amorphous SiO_x (x = 1.75) in a supercell of composition Si40O70, reaction Si-O + H2 → Si-H + H-O of one molecule with one Si-O bond, one 1.62 Å bond taken as typical, in a 125° Si–O–Si linkage with 4 O on the attacked Si and 2 Si on the leaving-group O, on reaching the transition state by r2SCAN+rVV10 (remark: the glass is a bond-switching model) => imaginary frequency (rest of the glass fixed) 1234 cm-1, Si–O distance for the scissile bond (attacked to departing atom) 1.79 angstrom, Si–H attack distance (target atom to the attacking atom of the molecule) 1.64 angstrom, distance between the attacking H of the molecule and the transferred H 1.17 angstrom, distance of the transferred hydrogen atom from the leaving oxygen atom 1.13 angstrom
2H-aluminium nitride, complex formed by hafnium on the aluminum site and boron on the aluminum site, charge 0, spin 1/2, about C1 symmetry, nucleus: Al with 4 N at 1.87 to 1.89 Å, 3.06 Å from the atom with the most spin by r2SCAN on HSE06 geometries => ²⁷Al quadrupolar coupling constant 3.63 MHz, ∫(ρ↑ − ρ↓) dV over the atom's Voronoi cell 0.013 electrons